Calculated properties

[Stillinger-Weber (force field)] Hg3Cd2STe4 in Cm, uniaxial [010] strain of -2.4%, laterally clamped: strain energy = 4.269 meV/atom, axial stress under uniaxial loading (tensile positive) = -1.790 GPa